First-principles data

We ran MGGAC on CrPt6Cu (Fm-3m, no. 225) (at 4 GPa) and found that its magnetic moment per atom is 0.42 μB per atom.
We ran DFT (PBEsol) on CoNi3Ge2 (P3m1, no. 156) and found that its ρ_calc is 9.246 g cm⁻³, its average nearest-neighbor distance is 2.362 Å, its unit-cell edge length a is 3.968 Å, its unit-cell parameter c is 10.02 Å and its average first-shell bond length around the Co site is 2.508 Å.
We ran rev-vdW-DF2 on Hf2ZrSnS8 (P-1) (P-1 order) and found that its mean atomic volume is 22.5 A^3/atom.
We ran r2SCAN meta-GGA on ZrNb3Si2 (Fmm2, no. 42) (+2% biaxial strain in the (010) plane, other dimensions held) and found that its electronic DOS in a window of about ±0.2 eV centered on the Fermi energy is 0.651 states/eV per atom, its ΔE vs. the undeformed cell is 16.32 meV/atom and its mean biaxial stress (tension positive) is 7.758 GPa.